DFT results

compound, system, method, remark, bond distance R(C–N) [Å], shortest C–C bond [Å], C-C bond length (max) [Å], z coordinate relative to the highest non-hydrogen atom of the slab without adsorbate [Å]
hydroxylated (0001) surface of α-Al2O3 with a bridging OH density of 15.3 nm⁻², "C atom (in C10H24MoN3; bonded to N and 3 C; one of 2 alike) of the adsorbed product of the step O-H* + Mo(NtBu)2(NMe2)2 → O-Mo(NtBu)2(NMe2)* + HNMe2, coverage 0.73 per nm²", r²SCAN+rVV10, the product may have lower forms, 1.44, 1.53, 1.54, 3.5